With LAK with a full core hole on r2SCAN geometries, we obtain for an O atom (of a hydroxyl; neighbours Ga at 1.88 Å (which has 4 O), Zn at 2.09 Å (5 O), Zn at 2.25 Å (5 O); H at 0.974 Å; 0.97 Å from the defect) at interstitial H (charge +1; as a hydroxyl; nearest metals Ga at 2.4 Å, Zn at 2.5 Å, Zn at 2.7 Å, Zn at 2.8 Å and Ga at 3.0 Å) in a-InGaZnO₄ (spectrum broadened by 1 eV, photon energies calibrated using the experimental ZnO peak) (remark: such values missed their lab check; a learned potential made the glass) an O K-edge absorption onset at a cross section of 0.25 Mb of 534.19 eV, a center of gravity of the O K-edge absorption from 528 to 548 eV of 539.46 eV, an O K-edge XAS peak position (1st of 2 peaks) of 536.8 eV and a hν at the 2nd of 2 O K-edge absorption maxima of 540.4 eV.